DFT results

rhombohedral CuNi<sub>5</sub>Ge<sub>2</sub> (space group R-3m, #166) was studied in DFT (r2SCAN), where its DOS within ~0.2 eV of E<sub>F</sub> equals 0.602 states/eV per atom. tetragonal Ni<sub>3</sub>Pt<sub>3</sub>GeSi<sub>2</sub> (space group I-4m2, #119) (at 8 GPa) was studied in DFT (r2SCAN), where its DOS within ~0.2 eV of E<sub>F</sub> equals 0.305 states/eV per atom. rhombohedral ordered AlAs<sub>0.4</sub>Sb<sub>0.6</sub> (space group R-3m, #166) (-1% uniaxial strain along [0001]) was studied in DFT (r2SCAN), where its DOS within ~0.2 eV of E<sub>F</sub> equals 0.361 states/eV per atom, its E<sub>strain</sub> equals 0.630 meV atom⁻¹ and its σ (uniaxial, tension positive) equals -0.989 GPa. Within hybrid DFT (HSE06), Au7Ni2 (space group P-31m) (-1.5% uniaxial strain along [1-100]) is found to have a DOS within ~0.2 eV of E<sub>F</sub> of 0.388 states/eV per atom, an E<sub>strain</sub> of 1.384 meV atom⁻¹ and a σ (uniaxial, tension positive) of -1.730 GPa. tetragonal Pd<sub>3</sub>Pt<sub>4</sub>Fe (space group I4/mmm, #139) was studied in r2SCAN+SOC, where its DOS within ~0.2 eV of E<sub>F</sub> equals 0.850 states/eV per atom, its max. atomic spin moment m<sub>s</sub> equals 3.474 μ_B and its magnitude of the largest atomic orbital magnetic moment equals 0.067 μ_B. Ca2HfNb3Ir4 (space group C222) was studied in DFT-PBEsol, where its DOS within ~0.2 eV of E<sub>F</sub> equals 0.389 states/eV per atom. Cu3Pt3NiSn (space group Amm2) was studied in DFT-PBEsol, where its DOS within ~0.2 eV of E<sub>F</sub> equals 0.548 states/eV per atom. Within revTPSS, tetragonal CoMo<sub>2</sub> (space group I4/mcm, #140) is found to have a DOS within ~0.2 eV of E<sub>F</sub> of 1.069 states/eV per atom. tetragonal Sn<sub>2</sub>Cu<sub>2</sub>Y (space group P4/nmm, #129) (+2% biaxial strain in the (001) plane) was studied in hybrid DFT (HSE06) (remark: doubtful), where its DOS within ~0.2 eV of E<sub>F</sub> equals 0.254 states/eV per atom and its E<sub>strain</sub> equals 6.136 meV atom⁻¹. Within DFT-PBEsol, Re3Cr2 (space group P4/mmm) is found to have a DOS within ~0.2 eV of E<sub>F</sub> of 1.147 states/eV per atom. cubic YCd (space group Pm-3m, #221) (on the lattice of ZnY) was studied in optB88-vdW, where its DOS within ~0.2 eV of E<sub>F</sub> equals 1.241 states/eV per atom, its mean magnitude of the group velocity on the Fermi surface equals 2.671 10⁵ m/s, its Hill shear modulus equals 32.69 GPa, its aggregate Young's modulus Y (VRH) equals 88.94 GPa, its C11 equals 122.5 GPa and its C12 equals 97.78 GPa. Within HLE17, trigonal In<sub>2</sub>NBi (space group P3m1, #156) (on the lattice of In2NSb) is found to have a DOS within ~0.2 eV of E<sub>F</sub> of 0.389 states/eV per atom. rhombohedral V<sub>2</sub>Ti<sub>2</sub>C<sub>3</sub>N (space group R-3m, #166) was studied in WC, where its DOS within ~0.2 eV of E<sub>F</sub> equals 0.452 states/eV per atom. L12 TiPd3 (space group Pm-3m) (-2.4% biaxial strain in the (111) plane) was studied in DFT-PBEsol (remark: doubtful: the average over energy may be far from the value at the Fermi level itself, and can even change the other way), where its DOS within ~0.2 eV of E<sub>F</sub> equals 0.516 states/eV per atom and its mean magnitude of the group velocity on the Fermi surface equals 2.225 10⁵ m/s. monoclinic SnAu<sub>2</sub>SbBi<sub>2</sub> (space group Cm, #8) was studied in rev-vdW-DF2, where its DOS within ~0.2 eV of E<sub>F</sub> equals 0.317 states/eV per atom. Within OFR2, tetragonal ordered Hf<sub>0.2</sub>Zr<sub>0.8</sub>Zn (space group P4/mmm, #123) (+0.8% uniaxial strain along [100]) is found to have a DOS within ~0.2 eV of E<sub>F</sub> of 0.280 states/eV per atom. Within AM05, trigonal B<sub>2</sub>Al<sub>2</sub>NP<sub>3</sub> (space group P3m1, #156) (+1% uniaxial strain along [11-20]) is found to have a DOS within ~0.2 eV of E<sub>F</sub> of 0.072 states/eV per atom. Within BEEF-vdW, NbW2Se6 (space group Cm) is found to have a DOS within ~0.2 eV of E<sub>F</sub> of 0.414 states/eV per atom. Within HISS, tetragonal FeIrHfB<sub>2</sub> (space group I-4m2, #119) is found to have a DOS within ~0.2 eV of E<sub>F</sub> of 0.259 states/eV per atom. Within OFR2, SrPtNi4 (space group P-6m2) is found to have a DOS within ~0.2 eV of E<sub>F</sub> of 1.132 states/eV per atom, an electron spin polarization in an energy window around E<sub>F</sub> of -47.60 % and a max. atomic spin moment m<sub>s</sub> of 0.545 μ_B. tetragonal MoNb<sub>7</sub> (space group P4/mmm, #123) (-1.5% biaxial strain in the (110) plane) was studied in DFT-PBEsol, where its DOS within ~0.2 eV of E<sub>F</sub> equals 1.220 states/eV per atom, its E<sub>strain</sub> equals 4.545 meV atom⁻¹ and its mean in-plane normal stress in the tension-positive convention equals -2.702 GPa. Within DFT-PBEsol, orthorhombic Sn<sub>3</sub>SiC (space group Ima2, #46) is found to have a DOS within ~0.2 eV of E<sub>F</sub> of 0.359 states/eV per atom. Within vdW-DF3-opt1, Sr2PdAg (space group P4/mmm) is found to have a DOS within ~0.2 eV of E<sub>F</sub> of 0.496 states/eV per atom and a mean magnitude of the group velocity on the Fermi surface of 5.683 10⁵ m/s. rhombohedral Ti<sub>2</sub>Te<sub>3</sub> (space group R-3, #148) (+3% biaxial strain in the (10-10) plane) was studied in v2-sregTM, where its DOS within ~0.2 eV of E<sub>F</sub> equals 0.797 states/eV per atom.